Calculated properties

crystal	case	functional	remark	result
clean (111)A surface of GaAs with 2×2 reconstruction	neutral Si atom on Ga's site, slab model with a 1.66 nm² lateral cell	r²SCAN+rVV10	this method missed its lab check	segregation energy from the fifth atomic layer to the top atomic layer (negative if favourable) -0.40 eV; ΔE$_{seg}$ from the 5th to the 3rd atomic layer (negative favours segregation) -0.21 eV
H-terminated 4H-SiC(11-20)	neutral N atom on C's site, slab model with a 1.07 nm² lateral cell	HSE06-D3(BJ)//r²SCAN+rVV10	r2SCAN+rVV10 missed its lab check; its electronic state is in doubt; may include the trapping of the dopant's carrier	segregation energy from the fifth atomic layer to the top atomic layer (negative if favourable) 0.22 eV; ΔE$_{seg}$ from the 5th to the 3rd atomic layer (negative favours segregation) 0.04 eV; segregation energy from the fifth atomic layer to the fourth atomic layer (negative if favourable) 0.00 eV; segregation energy from the fifth atomic layer to the top atomic layer, with that site's H gone to the gas as ½ H2 (negative if favourable) -1.72 eV
H-terminated 4H-SiC(000-1)	neutral B atom on C's site, slab model with a 0.98 nm² lateral cell	HSE06-D3(BJ)//r²SCAN+rVV10	r2SCAN+rVV10 missed its lab check	segregation energy from the fifth atomic layer to the top atomic layer (negative if favourable) -0.36 eV; ΔE$_{seg}$ from the 5th to the 3rd atomic layer (negative favours segregation) -0.06 eV; segregation energy from the fifth atomic layer to the top atomic layer, with that site's H gone to the gas as ½ H2 (negative if favourable) 0.56 eV
adsorbate-free AlN(11-20)	neutral C atom on N's site, simulation box cross-sectional area: 1.07 nm2	rev-vdW-DF2//r²SCAN+rVV10	r2SCAN+rVV10 missed its lab check	segregation energy from the fifth atomic layer to the top atomic layer (negative if favourable) -0.89 eV; segregation energy from the fifth atomic layer to the second atomic layer (negative if favourable) -0.23 eV; segregation energy from the fifth atomic layer to the third atomic layer (negative if favourable) -0.11 eV; segregation energy from the fifth atomic layer to the fourth atomic layer (negative if favourable) -0.04 eV
hydrogen-terminated 4H-SiC(11-20) surface	neutral Ge atom on Si's site, simulation box cross-sectional area: 1.07 nm2	RPBE//r²SCAN+rVV10	r2SCAN+rVV10 missed its lab check	segregation energy from the fifth atomic layer to the top atomic layer (negative if favourable) -0.25 eV; segregation energy from the fifth atomic layer to the second atomic layer (negative if favourable) -0.03 eV; segregation energy from the fifth atomic layer to the third atomic layer (negative if favourable) -0.01 eV; segregation energy from the fifth atomic layer to the fourth atomic layer (negative if favourable) 0.00 eV
clean (11-20)-oriented GaN surface	neutral Zn atom on Ga's site, slab model with a 1.14 nm² lateral cell	r²SCAN+rVV10	this method missed its lab check; may include the trapping of the dopant's carrier	segregation energy from the fifth atomic layer to the top atomic layer (negative if favourable) -0.69 eV; segregation energy from the fifth atomic layer to the second atomic layer (negative if favourable) -0.16 eV; ΔE$_{seg}$ from the 5th to the 3rd atomic layer (negative favours segregation) -0.11 eV; segregation energy from the fifth atomic layer to the fourth atomic layer (negative if favourable) -0.01 eV